Simulation summary

## ordered SnTe0.5S1.5 (C2/m), point defect Te(i), in the growth that favours it most
r²SCAN+rVV10 with HSE06 band edges results
remark: further charges may be stable
defect formation energy at mid-gap: 1.24 eV

## HfSiO4 (I41/amd), B on Si's site next to P on Si's site
PBE0 results
binding energy (B(Si)^{•} + P(Si)^{•} -> (B(Si)–P(Si))^{••}, positive if bound): -0.23 eV
binding energy (B(Si)^{×} + P(Si)^{•} -> (B(Si)–P(Si))^{•}, positive if bound): 0.05 eV
binding energy (B(Si)′ + P(Si)^{•} -> (B(Si)–P(Si))^{×}, positive if bound): 0.27 eV
binding energy (B(Si)′ + P(Si)′ -> (B(Si)–P(Si))′′, positive if bound): -0.22 eV

## calcium pyrotantalate(110) surface (Cmc21), CaO termination above O, from the bulk band edges
r2SCAN results
EA: 2.59 eV

## rubidium dihydrogen phosphite (P21/c), point defect C(O), site 4e at 0.33 0.13 0.76
r²SCAN with HSE06 band edges results
E_ZPL (electron capture, initial charge 0): 4.69 eV
lattice relaxation energy for electron capture by the 0 charge state: 3.61 eV
average phonon energy for electron capture in charge state 0: 61 meV
lower bound to the Huang-Rhys S factor for electron capture at a centre in charge state 0: 59.4
classical ΔEb for nonradiative electron capture at charge 0: 0.08 eV